Q: What does MACE-MPA-0 (machine-learned potential) give for rhombohedral TaNbFe4Ga2 (R-3m, no. 166)?
A: The shear modulus (Hill average) is 100.2 GPa, the Young's modulus (Hill average) is 260.7 GPa, the elastic constant C11 is 376.1 GPa, the elastic constant C12 is 152.5 GPa, the elastic constant C13 is 128.8 GPa and the elastic constant C33 is 392.9 GPa.